DFT results

## cubic intermetallic CaLi2Ga (space group Fm-3m)
PBEsol results
V/N: 19.3 Å^3/atom

## trigonal intermetallic Ti5Mo4 (space group P-3m1), +2.4% biaxial strain in the (10-10) plane
PET-OMat-S (machine-learned potential) results
V/N: 16.3 Å^3/atom